Calculated properties

1. hydroxylated monoclinic HfO2(-111), with 2.3 terminal OH and 2.3 bridging OH per nm², Cl atom (in Cl3Ge; bonded to Ge, and to Hf of the surface; one of 2 alike) of reacted GeCl4 (split into Cl3Ge (on Hf and O) and Cl (on Hf)), coverage 0.76 per nm²: PBEsol ΔSCF on r2SCAN+rVV10 geometries (remark: not checked against measurements; other products may be lower) core-level Cl 2p3/2 binding-energy shift (relative to Cl bonded to Ge in gaseous GeCl4) -2.73 eV
2. ZrHI₃* → ZrI₃* + H* on the Al-terminated D0₂₃ ZrAl₃(110) surface: harmonic transition-state theory on RPBE//rev-vdW-DF2 log10 of the forward rate constant in s⁻¹ (200 °C) 8.4, log10 of the forward rate constant in s⁻¹ (300 °C) 9.3, log10 of the forward rate constant in s⁻¹ (400 °C) 9.9, log10 of the backward rate constant in s⁻¹ (300 °C, per site at unit coverages) 11.8
3. cubic indium sesquioxide, magnesium–molybdenum complex (Mg_In–Mo_In), charge +1, spin 1/2, on the In site with 6 O at a mean 2.18 Å and the In site with 6 O at a mean 2.19 Å, about C1 symmetry, nucleus: O with 1 Mo at 1.97 Å and 3 In at 2.27 to 2.36 Å, 1.97 Å from the atom with the most spin: r2SCAN on HSE06 geometries (remark: in a test radical the isotropic part was over 25% off the all-electron value) isotropic ¹⁷O hyperfine coupling a -7.61 MHz, axial ¹⁷O hyperfine coupling b (A∥ = a + 2b) -6.41 MHz
4. theta-aluminium oxide, nitrogen–hydrogen complex (N_O–Hᵢ), in its lowest form at each charge: HSE06 hybrid DFT (remark: the pair may not be bound; not checked against measurements) change in formation energy at a hydrostatic volume change of -1.5% (charge +2, Fermi level at the valence band top) 128 meV, change in formation energy at a hydrostatic volume change of +1.5% (charge +2, Fermi level at the valence band top) -126 meV, change in formation energy at -2% biaxial strain in the (001) plane (charge +2, Fermi level at the valence band top) 613 meV, change in formation energy at +2% biaxial strain in the (001) plane (charge +2, Fermi level at the valence band top) -571 meV, change in formation energy at -1% strain under uniaxial stress along [100] (charge +2, Fermi level at the valence band top) 157 meV, change in formation energy at +1% strain under uniaxial stress along [100] (charge +2, Fermi level at the valence band top) -152 meV
5. amorphous In-Ga mixed oxide with a molar In-to-Ga ratio of 1:1, O atom (bonded to 1 In and 2 Ga; 3.96 Å from the defect) at an O vacancy (charge +2; the missing O was bonded to 3 In; nearest metals In at 2.7 Å, In at 2.7 Å, Ga at 2.8 Å, In at 2.9 Å and In at 3.2 Å): HSE06 on r2SCAN geometries (remark: such values missed their lab check; a learned potential made the glass) quadrupole coupling C_Q of ¹⁷O 5.97 MHz
6. Mo3Si (space group Pm-3n), Zn migration by the vacancy mechanism, on Mo's site, paired with a vacancy of Mo: optB86b-vdW on r2SCAN geometries (remark: not checked against measurements) solute-vacancy binding energy (positive if they attract) 0.69 eV
7. α-cristobalite SiO₂(101) surface with 4.9 single silanols/nm², etch step (*O)SiCl3 + Cl2(g) → *OCl + SiCl4(g) (Cl2 breaking the last Si-O back bond; once the site has reacted with 2 HCl), 1.63 nm² cell: HSE06-D3(BJ)//r2SCAN+rVV10 with a CCSD(T) cluster correction (remark: r2SCAN+rVV10 missed its lab check on barriers; a lower path may exist) activation barrier (from the adsorbed state) 3.40 eV, transition-state energy (relative to the separated reactants) 3.12 eV, reverse barrier (from the adsorbed products) 1.86 eV, overall barrier (largest rise from any state to a later one, desorption included) 3.40 eV
8. amorphous In-Ga-Zn-O (In:Ga:Zn = 10:1:1), O atom (bonded to 4 In; 2.82 Å from the defect) at an O vacancy holding one H (charge -1; as H on metal; the missing O was bonded to 4 In; nearest metals In at 1.7 Å, In at 1.9 Å, In at 2.6 Å, In at 2.6 Å and In at 4.0 Å): r2SCAN meta-GGA (remark: such values missed their lab check; a learned potential made the glass; it may ionize in a larger cell; metals trap two of the electrons, and in HSE06 such forms are almost never as stable as charge +1) quadrupole coupling C_Q of ¹⁷O 2.76 MHz, field-gradient asymmetry η 0.58
9. CoSi₂(111) without adsorbates, its outer trilayer consisting of one Co plane between two Si planes, surface Si atom (bonded to 3 Co and 3 Si, and to Cl of the adsorbate; 0.1 Å below the adsorbate-free surface's top heavy atom; one of 2 alike) beside reacted NbCl5 (split into Cl3Nb (on Co and Si) and 2 × Cl (on Si)), coverage 0.91 per nm²: PBEsol ΔSCF on r2SCAN+rVV10 geometries (remark: its lab check passed, but had no case like this; other products may be lower) core-level Si 2p3/2 binding energy (from the Fermi level, calibrated to one measured line) 99.87 eV, core-level Si 2p3/2 binding-energy shift (relative to the substrate's own line) 0.30 eV
10. MgO(111) after fluorination, with 13.1 bridging F/nm², plus 6.6 HF/nm² adsorbed, reaction HF(g) → HF(surface, split or whole), 0.92 nm² cell: r2SCAN+rVV10 (remark: not checked against measurements; a rebuilt layer, which a real surface needn't reach) mean reaction energy (from zero up to this coverage) -1.26 eV, mean reaction energy (from 4.4 per nm² up to this coverage) -1.72 eV
11. ordered Hf₀.₅Zr₀.₅O₂ (space group Pc), gallium–tantalum complex (Ga_Hf–Ta_Hf), polar orthorhombic phase, Hf and Zr in alternate (001) planes, charge +1, spin 1/2, about C1 symmetry, nucleus: O with 2 Zr at 2.04 to 2.15 Å and 1 Hf at 2.14 Å, 2.83 Å from the atom with the most spin: HSE06 hybrid DFT (remark: a lower, rearranged state exists) net p spin on the atom (in its PAW sphere) 0.013 electrons
12. silicon (100)-(2×1) with a single chlorine on each dimer atom, etch step (*Si)SiCl3 + Br(g) → *Si• + SiBrCl3(g) (Br• breaking the last Si-Si back bond; once the site has reacted with 2 Cl2), 1.18 nm² cell: HSE06-D3(BJ)//r2SCAN+rVV10 (remark: this method missed its lab check on barriers; a lower path may exist; includes the strain of a crowded layer; semilocal DFT tends to lower or remove radicals' barriers) activation barrier (from the adsorbed state) 0.74 eV
13. tungstic oxide (WO₃) (space group P2₁/c), vanadium dopant on a tungsten site: r2SCAN meta-GGA (remark: this charge state isn't settled) local moment on the V atom (charge +2, in its PAW sphere) -0.04 μB
14. vacant O site near the boundary between HfO₂ and GaN(0001), 3.0 Å into the amorphous HfO2 from interface 1, the Ga face, (0001), of GaN against HfO2, total charge +1, reaction: H in the O vacancy → the vacancy + H on a nearby anion: r2SCAN meta-GGA (remark: one path at one site in one model; the products have a lower arrangement; only H's modes are counted, with one too many at the saddle; not checked against measurements) zero-point correction to the forward barrier (with hydrogen) 0.010 eV, zero-point correction to the forward barrier (with deuterium) 0.007 eV, zero-point correction to the reverse barrier (with hydrogen) -0.085 eV, zero-point correction to the reverse barrier (with deuterium) -0.060 eV, zero-point correction to the reaction energy (with hydrogen) 0.096 eV, zero-point correction to the reaction energy (with deuterium) 0.068 eV
15. dissociation step O₂(a) → 2 O(a) over Rh(111) with an adlayer of 3.0 PF₃ per nm², 1.01 nm² cell: RPBE//rev-vdW-DF2 (remark: not checked against measurements) reaction energy (each species adsorbed separately) -2.50 eV
16. gaseous InMe3(SMe2), name: (dimethyl sulfide)trimethylindium: G0W0@ωB97X-D3(BJ)//ωB97X-D3(BJ) (remark: not checked against measurements) binding energy of occupied level 14 (counted from the highest, with levels of like energy grouped) 23.6 eV, binding energy of occupied level 15 (counted from the highest, with levels of like energy grouped) 25.8 eV
17. aqueous-phase attack of the HF₂⁻ ion that cleaves the Si–N bond of Si(NH₂)₃-NH₂ (a cluster representing silicon nitride), 2 further explicit waters, etchant at 1 mol/L, associative path: B3LYP-D4/C-PCM (remark: this method missed its lab check; ωB97M-V's Si-N barriers are far below those from measured etch rates) Gibbs energy rise at 25 °C (between the two points that set ωB97M-V's barrier) 46.5 kJ/mol
18. 6-layer stack of BN in Ab Bc Ab Ca Bc Ca stacking, sites lettered from the bottom, anions in capitals: r2SCAN+rVV10 spacing between the facing atomic planes of layers 1 and 2 (from the bottom) 3.276 Å, spacing between the facing atomic planes of layers 2 and 3 (from the bottom) 3.263 Å, spacing between the facing atomic planes of layers 3 and 4 (from the bottom) 3.261 Å, spacing between the facing atomic planes of layers 4 and 5 (from the bottom) 3.261 Å, spacing between the facing atomic planes of layers 5 and 6 (from the bottom) 3.274 Å
19. the aqueous cleavage of the Si-O bond of Si(CF3)(OH)2-OSiH3 (a cluster model of a low-k film or a silane's monolayer) by water, 3 further explicit waters, in pure water, associative path: ωB97M-V/SMD//B3LYP-D4 (remark: this method missed its lab check; in ωB97M-V/SMD it lies below a neighboring minimum, so is no barrier from that side) Gibbs energy of the second transition state relative to the separated reactants (H transfer, 25 °C) 35.5 kJ/mol, Gibbs energy of the third transition state relative to the separated reactants (H transfer, 25 °C) 36.4 kJ/mol
20. Si₄O₅N₂ film on the Si(001) substrate, Si atom (bonded to 1 O at 1.64 Å and 3 Si at 2.36 to 2.48 Å; 2.5 Å from the defect's centre; 1.1 Å into the Si from the interface) at a regular Si-Si bond with added F (charge -1; 1.0 Å into the Si from the interface) in a stack: HSE06 hybrid DFT (remark: one small model of the interface; atoms move off their sites; a bond of the stack has broken) intrinsic-atomic-orbital (IAO) charge of Si (ground state) 0.60 e
21. amorphous In-Ga mixed oxide with a molar In-to-Ga ratio of 1:5, O atom (neighbours Ga at 1.88 Å (which has 5 O), Ga at 2.01 Å (5 O), In at 2.23 Å (5 O), In at 2.65 Å (6 O)), defect-free, quenched sample 5, 1 eV broadening, energy scale calibrated to ZnO's measured peak: LAK with a full core hole on r2SCAN geometries (remark: such values missed their lab check; a learned potential made the glass) onset of the O K-edge absorption (where the cross-section reaches 0.25 Mb) 531.95 eV, centroid of the O K-edge absorption (over 528 to 548 eV) 538.54 eV, peak energy of the O K-edge absorption (1st of 3 peaks) 534.0 eV, peak energy of the O K-edge absorption (2nd of 3 peaks) 538.9 eV, peak energy of the O K-edge absorption (3rd of 3 peaks) 541.3 eV
22. amorphous In-Zn mixed oxide with a molar In-to-Zn ratio of 5:1, O atom (of a hydroxyl; neighbours In at 2.18 Å (which has 4 O), In at 2.32 Å (6 O), In at 2.32 Å (6 O); H at 0.979 Å; 0.98 Å from the defect) at interstitial H (charge -1; as a hydroxyl; nearest metals In at 2.4 Å, In at 2.7 Å, In at 2.8 Å, In at 2.8 Å and Zn at 3.2 Å): HSE06 ΔSCF on r2SCAN geometries (remark: a learned potential made the glass; it may ionize in a larger cell; metals trap two of the electrons, and in HSE06 such forms are almost never as stable as charge +1; includes a lasting rearrangement of the glass; without the cell's charged background, about 0.2 eV higher per unit of positive charge) core-level O 1s binding-energy shift (relative to its element's mean in the defect-free film) 2.04 eV
23. amorphous In-Ga oxide (In:Ga = 1:2), O atom (bonded to 3 Ga; to 1 In and 2 Ga without the defect; 3.17 Å from the defect) at an O vacancy (charge 0; the missing O was bonded to 3 Ga; nearest metals Ga at 1.4 Å, Ga at 1.6 Å, Ga at 2.3 Å, In at 3.2 Å and In at 3.7 Å): r2SCAN meta-GGA (remark: not checked against measurements; a learned potential made the glass; includes a lasting rearrangement of the glass; with the core hole its sign may differ) initial-state O 1s binding-energy shift (relative to its element's mean in the defect-free film) 0.06 eV, initial-state O 1s binding-energy shift (relative to the same atom without the defect) 0.05 eV
24. β-Si₃N₄(0001) with NH₂ and NH coverages of 6.0 and 6.0 nm⁻², band of the N-H stretch of weakly hydrogen-bonded NH bonded to two Si (2 modes per cell) at the reacting site before the step N-H* + SiCl4 → N-SiCl3* + HCl, 1.5 nm² cell: rev-vdW-DF2 (remark: not checked against measurements) infrared intensity (per cell, field normal to the surface) 25 km/mol